DFT results

At the GGA-PBEsol level, AuCoS2 in #166 shows a volume of 16.4 Å³/atom.

According to PET-OMat-S (machine-learned potential), CoMn3Si(0 0 1) in #198 (9.0 Å film) has a surface energy of 2.52 J/m2.

According to MACE-MPA-0 (machine-learned potential), a manganese-on-molybdenum substitution (site 2 of 3) in C2Ga2Mo3Ti in #156 (1 in 12) has a substitution energy of 0.16 eV.

At the r²SCAN level, a bismuth-on-selenium substitution in ordered MgSe0.25Te0.75 in #160 (1 in 4) shows a substitution energy of 3.37 eV.

At the optB88-vdW level, Ga3Pt2Sc3(10-10) in #189 (6.1 Å film) (remark: doubtful: it includes the strain energy of another functional's geometry) shows a surface energy of 1.66 J/m2.

According to r²SCAN, a magnesium-on-zinc substitution (site 2 of 2) in ordered Cd0.25Hg0.25Zn0.5Te in #160 (1 in 8) has a substitution energy of -1.00 eV.

At the r2SCAN+D3(BJ)-ATM+SOC level, neutral nitrogen on the carbon site in CMoN4Nb4 in #156 (40-atom cell, from the pure elements) (remark: doubtful: it includes the strain energy of another functional's geometry) shows a formation energy of -1.15 eV.

At the GGA-PBEsol level, O substituting for N (next to 3 Ta and 3 V) in Ta2NbVN4 in P-6m2 (1 in 16) shows a substitution energy of -0.93 eV.